DFT results

| compound | symmetry | case | functional | ground-state q<sub>Bader</sub>(F) [e] |
|---|---|---|---|---|
| wurtzite ZnO | No. 186 | Ag-F pair (Ag<sub>Zn</sub>–F<sub>O</sub>), charge 0, atom: F with 3 Zn at 2.07 to 2.09 Å and 1 Ag at 2.55 Å, part of the defect | r2SCAN | -0.80 |